First-principles data

TiZr3SSe7 (space group P3m1) (+3.6% biaxial strain in the (0001) plane) was studied in r2SCAN+D3(BJ), where its calculated minimum direct band gap equals 0.229 eV.

Within DFT (r2SCAN), Ru6Al5Sn (space group #65) is found to have a mean atomic volume of 13.8 Å^3/atom.